Computed values

r2SCAN meta-GGA run on TiPd2 (space group I4/mmm) finished: E_f = -0.65 eV atom⁻¹
r2SCAN meta-GGA run on ordered CdTe0.5Se0.5 (space group P-4m2, no. 115) finished: E_f = -0.65 eV atom⁻¹